Q: What does r2SCAN give for a (10-10)-oriented MgLaAg2 surface [P63/mmc, hexagonal] (12.5 Å slab)?
A: The work function is 3.02 eV.

Q: What does MACE-MPA-0 (machine-learned potential) give for Y substituting for Ta in 1T-TaS2 [P-3m1] (1 in 9) (remark: doubtful: it includes the strain energy of another functional's geometry)?
A: The substitutional energy is -1.27 eV.

Q: What does rev-vdW-DF2 give for a (001)-oriented rock-salt argentous fluoride surface (7.3 Å slab)?
A: The DOS within ~0.2 eV of E_F is 0.238 states/eV per atom.

Q: What does PET-MAD-S 1.6 (machine-learned potential) give for Ga5Al3Sb8 [Cm, monoclinic]?
A: The bulk elastic modulus is 50 GPa.

Task: estimate the r2SCAN result for Nb8B4Sn2SeS [Imm2, orthorhombic].
Answer: formation enthalpy -0.72 eV per atom

Q: What does r2SCAN+D3(BJ) give for I-site S (S_I) (next to 1 Li and 2 Sc) in LiScI4 [C2/m, monoclinic] (1 out of 24)?
A: The lattice constant a is 15.48 angstrom, the length of lattice vector b is 4.065 angstrom, the c-axis length is 7.249 angstrom, the average bond length at the dopant site (3 nearest neighbors) is 2.427 angstrom and the change in cell volume per atom is -1.524 %.

Task: estimate the HSE06 result for Ni6CoPt [P-6m2, hexagonal] (remark: doubtful: the cell isn't fully relaxed).
Answer: computed bandgap energy 0.00 eV

Q: What does r2SCAN give for Y4Rh3Bi8 [P-4m2, tetragonal]?
A: The lattice constant a is 4.574 angstrom and the c-axis length is 18.82 angstrom.

Q: What does r2SCAN give for Cd substituting for Sc in a sheet of Sc2Se3 (1 in 14) (remark: doubtful)?
A: The work function is 6.78 eV.

Q: What does HSE06 give for the (010) surface of TaCo6Al5 [Cmmm] (6.1 Å film)?
A: The DOS within ~0.2 eV of E_F is 0.268 states/eV per atom, the spin polarization P close to the Fermi level is -22.03 % and the maximum local spin moment is 1.487 μB.

Q: What does LDA give for Al-site In (In_Al) in BiRu2AlO6 [R3, rhombohedral] (1 out of 4)?
A: The DOS within ~0.4 eV of E_F is 0.630 states/eV per atom, the spin polarization P close to the Fermi level is -24.63 %, the net μ_spin per cell is 6.262 μB and the maximum local spin moment is 0.649 μB.

Task: estimate the LDA result for a (110)-oriented CaZnIn4 surface [Cmcm, orthorhombic] (8.6 Å slab).
Answer: work function 3.55 eV